Formula, Case, Method, Remark, Result
amorphous SiO2 with 4.1 F per nm², "etch step (*O)SiF3 + CF3(g) → *O• + SiF3(CF3)(g) (CF3• breaking the last Si-O back bond, from the Si side; once the site has reacted with 1 HF), at a site where one Si atom starts bonded to F at 1.56, F at 1.56, F at 1.57, O at 1.60 Å, 1.45 nm² cell", HSE06-D3(BJ)//r²SCAN+rVV10, "not checked against measurements; one patch of a glass that a learned potential made; one site of one small amorphous model; the surface is metastable, as it has a lower form", "binding energy of the reactant on the surface before reaction (negative if bound) -0.26 eV; reaction energy at infinite separation of both reactants and products 2.68 eV; reaction energy to the adsorbed products, referenced to the separated reactants, excluding desorption 2.41 eV; desorption energy of the gaseous reaction product 0.27 eV"
pristine Si(001)(2×1), "reaction In(CH3)3(g) → In(CH3)2* + CH3* (dissociative adsorption; the two halves go to the two atoms of one dimer) at whichever two nearby dimer atoms give the lowest path (bare Si and bare Si), 2.36 nm² cell", rev-vdW-DF2//r²SCAN+rVV10, not checked against measurements, reactant Ead (negative for exothermic adsorption) -0.91 eV
"Ge(100)-(2×1) with one OH and one H per dimer, all OH on the same side of the dimer row", "reaction O-H* + AlMe3 → O-AlMe2* + CH4 (first ligand exchange), 1.28 nm² cell", ωB97M-V//r²SCAN+rVV10, not checked against measurements, "pre-reaction adsorption energy, negative when bound -1.53 eV; E_rxn (separated products vs. separated reactants) -2.44 eV; E(separated products, best site found) − E(separated reactants) -2.54 eV; reaction energy to the adsorbed product state, referenced to the separated reactants, before desorption -2.67 eV; energy cost of desorbing the gaseous product from the surface 0.23 eV"